First-principles data

formula	system	method	remark	¹⁷O quadrupole coupling C_Q (eQV_zz/h) [MHz]	quadrupole asymmetry parameter η
a-In–Ga–Zn–O with cation ratio In:Ga:Zn = 3:2:1	O atom (bonded to 2 In and 1 Ga at 1.82 to 2.36 Å), defect-free, quenched sample 7	r2SCAN	such values missed their lab check; a learned potential made the glass	5.93	0.65